Computed values

- NaAu2AlF6 (space group R-3), on the lattice of NaAg2AlF6: r2SCAN0 calculated smallest direct gap 3.769 eV